Computed values

We ran HSE06 with r²SCAN's spin-orbit shift on the HfS2/MoO3 vdW heterojunction (remark: unreliable, as it has next to no gap) and found that its computed band gap of the bottom layer is 3.037 eV and its computed band gap of the top layer is 2.007 eV.
We ran HSE06 with r²SCAN's spin-orbit shift on the phosphorene/MoSeS vdW heterojunction and found that its computed band gap of the bottom layer is 1.938 eV and its computed band gap of the top layer is 1.554 eV.
When the WSeTe/HfSe2 vdW heterojunction is calculated with HSE06 with r²SCAN's spin-orbit shift (remark: unreliable, as it has next to no gap), the computed band gap of the bottom layer is 1.132 eV and the computed band gap of the top layer is 1.493 eV.
When the PtTeSe/WTeSe vdW heterojunction is calculated with HSE06 with r²SCAN's spin-orbit shift, the computed band gap of the bottom layer is 1.493 eV and the computed band gap of the top layer is 1.131 eV.
When the PtTeS/Mo0.75W0.25Se2 vdW heterojunction is calculated with HSE06 with r²SCAN's spin-orbit shift, the computed band gap of the bottom layer is 1.776 eV and the computed band gap of the top layer is 1.230 eV.
When the In2Se3-oct/GaTe vdW heterojunction is calculated with HSE06 with r²SCAN's spin-orbit shift, the computed band gap of the bottom layer is 2.105 eV and the computed band gap of the top layer is 1.504 eV.
We ran HSE06 with r²SCAN's spin-orbit shift on the Mo0.25W0.75Te2/WTeSe vdW heterojunction and found that its computed band gap of the bottom layer is 1.493 eV and its computed band gap of the top layer is 1.223 eV.
When the SnS/arsenene vdW heterojunction is calculated with HSE06 with r²SCAN's spin-orbit shift, the computed band gap of the bottom layer is 2.117 eV and the computed band gap of the top layer is 2.126 eV.